With r2SCAN+rVV10, we obtain for tetragonal RbMg₂Cd₂Sb₃ (P4̄m2) a volume of 30.6 Å^3/atom.
Calculations on Mg3Cu4 (I4/mmm) with r2SCAN yield a ħω_p of 7.45 eV, a root-mean-square Fermi velocity of 10.2 ×10⁵ m/s, a bulk resistivity × electron mean free path of 9.38 ×10⁻¹⁶ Ω m², a minimum plasma frequency of 7.44 eV, an ω_p,max of 7.46 eV and a product of resistivity and electron mean free path along the most favourable axis of 9.03 ×10⁻¹⁶ Ω m².
Calculations on orthorhombic NdIrGe₂ (Immm) with r2SCAN yield a reflectivity (450 nm) of 44 %, a reflectivity (550 nm) of 42 %, a reflectivity (633 nm) of 44 % and a reflectivity (650 nm) of 44 %.
Calculations on tetragonal MoCr₄ (I4/m) with r2SCAN+SOC yield an anisotropy constant K of 0.12 MJ/m³ and an anisotropy energy E_ani of 0.013 meV per magnetic atom.
With r2SCAN, we obtain for monoclinic La₂ZnPdO₆ (P2₁/c) a mean Bader atomic volume of lanthanum of 17.6 Å3, a mean Bader atomic volume of zinc of 8.1 Å3, a mean Bader atomic volume of palladium of 10.6 Å3 and a mean Bader atomic volume of oxygen of 11.8 Å3.
With r2SCAN, we obtain for iridium-193 Mössbauer spectra of tetragonal Ti₄WIr₅ (P4/mmm) a ⟨δ⟩ relative to Ir metal of 1.20 mm/s.
With r2SCAN, we obtain for trigonal Ni₃Zn₂Ga (P3̄m1) a mean Bader atomic volume of nickel of 12.0 Å3, a mean Bader atomic volume of zinc of 11.0 Å3 and a mean Bader atomic volume of gallium of 11.9 Å3.
With r2SCAN, we obtain for monoclinic AgIrF₅ (C2/c) a number of electrons in occupied 4d states per Ag atom of 9.9, an occupied Ag 4d band center relative to the valence band maximum of -1.24 eV, a number of electrons in occupied 5d states per Ir atom of 6.5, an occupied Ir 5d band center relative to the valence band maximum of -3.43 eV, a number of electrons in occupied 2p states per F atom of 5.5 and an occupied F 2p band center relative to the valence band maximum of -5.02 eV.